DFT results

When rhombohedral Cs₄KTl₃Br₈ (R3̄m, No. 166) is calculated with r²SCAN+rVV10 shifted to the HSE06 gap, the refractive index at long wavelengths is 1.81, the electronic permittivity is 3.27, the refractive index at 589 nm is 1.86, the birefringence at long wavelengths is 0.015, the birefringence at 589 nm is 0.018 and the Abbe number is 24.
We ran r²SCAN+rVV10 shifted to the HSE06 gap on monoclinic RbHg₃Br₇ (C2/m, No. 12) and found that its refractive index at long wavelengths is 2.06, its electronic permittivity is 4.25, its refractive index at 589 nm is 2.16, its birefringence at long wavelengths is 0.416, its birefringence at 589 nm is 0.488 and its Abbe number is 13.
When trigonal RbAgNiCl₆ (P312, No. 149) is calculated with r²SCAN+U+rVV10 shifted to the HSE06 gap, the refractive index at long wavelengths is 2.13, the electronic permittivity is 4.54, the refractive index at 589 nm is 2.33, the birefringence at long wavelengths is 0.219, the birefringence at 589 nm is 1.168 and the onset of direct absorption at 1 per μm is 1.63 eV.
When monoclinic LiLa₂NbO₆ (P2₁/c, No. 14) is calculated with r²SCAN shifted to the HSE06 gap, the refractive index at long wavelengths is 2.10, the electronic permittivity is 4.42, the refractive index at 589 nm is 2.15, the birefringence at long wavelengths is 0.033, the birefringence at 589 nm is 0.035 and the Abbe number is 33.
We ran r²SCAN+rVV10 shifted to the HSE06 gap on TlHgIBr2 (P21/m) and found that its refractive index at long wavelengths is 2.23, its electronic permittivity is 4.96, its refractive index at 589 nm is 2.37, its birefringence at long wavelengths is 0.243, its birefringence at 589 nm is 0.306 and its Abbe number is 11.
When rhombohedral TlAg₂AlF₆ (R3̄, No. 148) is calculated with r²SCAN shifted to the HSE06 gap, the refractive index at long wavelengths is 1.72, the electronic permittivity is 2.97, the refractive index at 589 nm is 1.76, the birefringence at long wavelengths is 0.069, the birefringence at 589 nm is 0.088 and the Abbe number is 28.
When tetragonal Ba₂CeUO₆ (I4/m, No. 87) is calculated with r²SCAN+U shifted to the HSE06 gap, the refractive index at long wavelengths is 1.96, the electronic permittivity is 3.85, the refractive index at 589 nm is 2.00, the birefringence at long wavelengths is 0.032, the birefringence at 589 nm is 0.034 and the Abbe number is 36.
We ran r²SCAN+rVV10 shifted to the HSE06 gap on trigonal CsTlRhCl₆ (P312, No. 149) and found that its refractive index at long wavelengths is 2.06, its electronic permittivity is 4.26, its birefringence at long wavelengths is 0.200, its birefringence at 589 nm is 1.748, its onset of direct absorption at 1 per μm is 0.92 eV and its calculated onset above band gap is 0.08 eV.
When CaEuBr4 (P2/m) is calculated with r²SCAN+rVV10 shifted to the HSE06 gap, the refractive index at long wavelengths is 1.74, the electronic permittivity is 3.04, the refractive index at 589 nm is 1.78, the birefringence at long wavelengths is 0.062, the birefringence at 589 nm is 0.078 and the Abbe number is 26.
We ran r²SCAN shifted to the HSE06 gap on Ba3In2O5Se (P4/mmm) and found that its refractive index at long wavelengths is 2.14, its electronic permittivity is 4.58, its refractive index at 589 nm is 2.25, its birefringence at long wavelengths is 0.046, its birefringence at 589 nm is 0.155 and its onset of direct absorption at 1 per μm is 2.34 eV.
We ran r²SCAN+rVV10 shifted to the HSE06 gap on monoclinic LaTbNBr₃ (C2/m, No. 12) and found that its refractive index at long wavelengths is 2.07, its electronic permittivity is 4.30, its refractive index at 589 nm is 2.14, its birefringence at long wavelengths is 0.064, its birefringence at 589 nm is 0.080 and its Abbe number is 21.
When CsNaCoCl4 (P21/m) is calculated with r²SCAN+U+rVV10 shifted to the HSE06 gap, the refractive index at long wavelengths is 1.65, the electronic permittivity is 2.72, the refractive index at 589 nm is 1.67, the birefringence at long wavelengths is 0.018, the birefringence at 589 nm is 0.019 and the Abbe number is 42.
When triclinic C₁₄H₁₀FNO₂ (P1̄, No. 2) is calculated with r²SCAN+rVV10 shifted to the HSE06 gap, the refractive index at long wavelengths is 1.81, the electronic permittivity is 3.28, the refractive index at 589 nm is 1.86, the birefringence at long wavelengths is 0.309, the birefringence at 589 nm is 0.348 and the Abbe number is 21.
When monoclinic InSn(BF₄)F₂ (C2, No. 5) is calculated with r²SCAN+rVV10 shifted to the HSE06 gap, the refractive index at long wavelengths is 1.63, the electronic permittivity is 2.65, the refractive index at 589 nm is 1.67, the birefringence at long wavelengths is 0.048, the birefringence at 589 nm is 0.074 and the Abbe number is 18.
We ran r²SCAN shifted to the HSE06 gap on Sc2Se3 (P-31c) and found that its refractive index at long wavelengths is 2.79, its electronic permittivity is 7.77, its refractive index at 589 nm is 3.31, its birefringence at long wavelengths is 0.032, its birefringence at 589 nm is 0.044 and its onset of direct absorption at 1 per μm is 2.18 eV.
When K2NaAlBi2 (Ibam) is calculated with r²SCAN+rVV10 shifted to the HSE06 gap, the refractive index at long wavelengths is 3.01, the electronic permittivity is 9.08, the refractive index at 589 nm is 3.71, the birefringence at long wavelengths is 0.224, the birefringence at 589 nm is 0.408 and the onset of direct absorption at 1 per μm is 1.20 eV.
When tetragonal CuFe₂InSe₄ (I4̄2m, No. 121) is calculated with r²SCAN shifted to the HSE06 gap, the refractive index at long wavelengths is 2.69, the electronic permittivity is 7.22, the refractive index at 589 nm is 3.12, the birefringence at long wavelengths is 0.003, the birefringence at 589 nm is 0.099 and the onset of direct absorption at 1 per μm is 2.11 eV.
When ZnMnFe4O8 (F-43m) is calculated with r²SCAN+U shifted to the HSE06 gap, the refractive index at long wavelengths is 2.24, the electronic permittivity is 5.04, the refractive index at 589 nm is 2.44, the onset of direct absorption at 1 per μm is 2.38 eV, the calculated onset above band gap is 0.43 eV and the onset of direct absorption at 10 per μm is 2.88 eV.
We ran r²SCAN shifted to the HSE06 gap on monoclinic Ba₂Ag₂CuZnF₁₄ (C2/c, No. 15) and found that its refractive index at long wavelengths is 3.36, its electronic permittivity is 11.3, its refractive index at 589 nm is 2.00, its birefringence at long wavelengths is 1.993, its birefringence at 589 nm is 0.266 and its onset of direct absorption at 1 per μm is 0.50 eV.
We ran r²SCAN+rVV10 shifted to the HSE06 gap on triclinic C₁₀H₁₂INO₆S (P1, No. 1) and found that its refractive index at long wavelengths is 1.78, its electronic permittivity is 3.18, its refractive index at 589 nm is 1.82, its birefringence at long wavelengths is 0.144, its birefringence at 589 nm is 0.156 and its Abbe number is 28.
When monoclinic MnAsO₄ (P2₁/c, No. 14) is calculated with r²SCAN+U shifted to the HSE06 gap, the refractive index at long wavelengths is 1.95, the electronic permittivity is 3.81, the refractive index at 589 nm is 2.02, the birefringence at long wavelengths is 0.087, the birefringence at 589 nm is 0.093 and the Abbe number is 16.
When trigonal NaVIO₆ (P312, No. 149) is calculated with r²SCAN shifted to the HSE06 gap, the refractive index at long wavelengths is 2.00, the electronic permittivity is 3.98, the refractive index at 589 nm is 2.08, the birefringence at long wavelengths is 0.262, the birefringence at 589 nm is 0.335 and the Abbe number is 11.
We ran r²SCAN+U shifted to the HSE06 gap on monoclinic CrSO₄·3H₂O (Cc, No. 9) and found that its refractive index at long wavelengths is 1.55, its electronic permittivity is 2.40, its refractive index at 589 nm is 1.56, its birefringence at long wavelengths is 0.028, its birefringence at 589 nm is 0.028 and its Abbe number is 78.
When rhombohedral NaLuPo₂ (R3̄m, No. 166) is calculated with r²SCAN shifted to the HSE06 gap + SOC, the refractive index at long wavelengths is 3.03, the electronic permittivity is 9.21, the refractive index at 589 nm is 3.99, the birefringence at long wavelengths is 0.322, the birefringence at 589 nm is 0.718 and the onset of direct absorption at 1 per μm is 1.41 eV.
When monoclinic Cm₅Tc₂O₁₂ (C2/m, No. 12) is calculated with r²SCAN shifted to the HSE06 gap, the refractive index at long wavelengths is 2.73, the electronic permittivity is 7.44, the refractive index at 589 nm is 2.31, the birefringence at long wavelengths is 0.754, the birefringence at 589 nm is 0.527 and the onset of direct absorption at 1 per μm is 1.21 eV.
We ran r²SCAN shifted to the HSE06 gap + SOC on monoclinic Na₄PbGe₂S₆ (C2, No. 5) and found that its refractive index at long wavelengths is 2.33, its electronic permittivity is 5.42, its refractive index at 589 nm is 2.50, its birefringence at long wavelengths is 0.076, its birefringence at 589 nm is 0.066 and its onset of direct absorption at 1 per μm is 2.74 eV.
When tetragonal Li₂BeGeSe₄ (I4̄, No. 82) is calculated with r²SCAN shifted to the HSE06 gap, the refractive index at long wavelengths is 2.35, the electronic permittivity is 5.54, the refractive index at 589 nm is 2.50, the birefringence at long wavelengths is 0.028, the birefringence at 589 nm is 0.047 and the Abbe number is 11.
When LiSO3Cl (C2/m) is calculated with r²SCAN+rVV10 shifted to the HSE06 gap, the refractive index at long wavelengths is 1.58, the electronic permittivity is 2.51, the refractive index at 589 nm is 1.60, the birefringence at long wavelengths is 0.126, the birefringence at 589 nm is 0.137 and the Abbe number is 59.
We ran r²SCAN shifted to the HSE06 gap on Cu4OF6 (P1) and found that its refractive index at long wavelengths is 1.72, its electronic permittivity is 2.97, its refractive index at 589 nm is 1.76, its birefringence at long wavelengths is 0.117, its birefringence at 589 nm is 0.133 and its Abbe number is 25.
When monoclinic KLaP₂Se₆ (P2₁/c, No. 14) is calculated with r²SCAN+rVV10 shifted to the HSE06 gap, the refractive index at long wavelengths is 2.52, the electronic permittivity is 6.36, the refractive index at 589 nm is 2.71, the birefringence at long wavelengths is 0.141, the birefringence at 589 nm is 0.172 and the Abbe number is 9.7.
When triclinic C₁₂H₁₂Br₂Cl₂CuN₂ (P1̄, No. 2) is calculated with r²SCAN+rVV10 shifted to the HSE06 gap, the refractive index at long wavelengths is 1.82, the electronic permittivity is 3.30, the refractive index at 589 nm is 1.87, the birefringence at long wavelengths is 0.186, the birefringence at 589 nm is 0.178 and the Abbe number is 20.
When rhombohedral Ga₃Cm(BO₃)₄ (R32, No. 155) is calculated with r²SCAN shifted to the HSE06 gap, the refractive index at long wavelengths is 1.77, the electronic permittivity is 3.14, the refractive index at 589 nm is 1.79, the birefringence at long wavelengths is 0.058, the birefringence at 589 nm is 0.060 and the Abbe number is 74.